DFT results

| formula | space group | system | theory | remark | ionization potential [eV] |
|---|---|---|---|---|---|
| NaCl-type terbium nitride(311) slab | - | terminated by half a layer of Tb over N, from the bulk band edges | HSE | 4f levels left out | 2.69 |
| Bi6O12Se(21-34) slab | R-3 | terminated by 2 O over 3 O, from the bulk band edges | r²SCAN | - | 5.68 |
| Ba4Ta2O9 (barium tantalum oxide) | P63/m | (0001) surface plane, terminated by half a layer of Ba over 3 O, from the bulk band edges | r²SCAN | - | 3.58 |
| Mg4P6ON12 | I-43m | (211) surface, ending in half a plane of N over N, from the bulk band edges | r²SCAN | - | 6.56 |
| CaMgSnO4 (calcium magnesium tin oxide) | Imma | (110) surface plane, terminated by half a layer of Ca over 2 O, from the bulk band edges | r²SCAN | - | 5.72 |
| ordered In0.75Ga0.25Sb(110) slab | I-42m | terminated by InGaSb2 over Sb, from the bulk band edges | r2SCAN+rVV10 | - | 4.72 |
| Co2F2O3Te(001) slab | Pnma | terminated by Te over 2 O (out of O2F2), 2 F (out of O2F2), O and 2 Co, from the bulk band edges | r2SCAN+U | - | 6.12 |
| Rh2O3(II)-type alumina(101) slab | - | terminated by O over Al, from the bulk band edges | r²SCAN | - | 7.72 |
| BiCa4OSb(101) slab | I4mm | terminated by Ca over Sb, from the bulk band edges | r2SCAN+rVV10 | - | 3.24 |
| AgInAl4Te8 (silver indium aluminum telluride) | C2 | (001) surface plane, terminated by half a layer of Te over Al, Te, Te and InAl, from the bulk band edges | HSE | - | 5.40 |
| yttrium scandate(101) slab | Ibca | terminated by ScO2 over O, from the bulk band edges | r²SCAN | - | 5.22 |
| Hf3O8Si(112) slab | I-42m | terminated by 3 O over O and Hf3Si, from the bulk band edges | HSE | - | 9.39 |
| BaSrHf2O6 (barium strontium hafnium oxide) | I-42m | (001) surface plane, terminated by Hf2O4 over BaSrO2, from the bulk band edges | HSE | - | 6.36 |
| Li8PtO6 (lithium platinum oxide) | R-3 | (10-11) surface plane, terminated by Li over O, from the bulk band edges | HSE | - | 4.68 |
| Fe2O2(TeO3) | P21/c | (10-1) surface, ending in O over O and Fe, from the bulk band edges | HSE | - | 7.48 |
| CuMnO2 | C2/m | (100) surface, ending in O over CuMn, from the bulk band edges | r2SCAN+U | - | 5.15 |